First-principles data

MgBr2(0001)/CdTe(110) heterojunction
functional: r2SCAN+rVV10 with HSE06 band edges
valence band offset ΔEv (positive if lower in CdTe): -2.48 eV
conduction band offset ΔEc (positive if lower in CdTe): 1.69 eV

tetragonal ZrO2(001)/MgSc2S4(110) heterojunction
functional: r2SCAN+rVV10 with HSE06 band edges
valence band offset ΔEv (positive if lower in MgSc2S4): -2.86 eV
conduction band offset ΔEc (positive if lower in MgSc2S4): 0.221 eV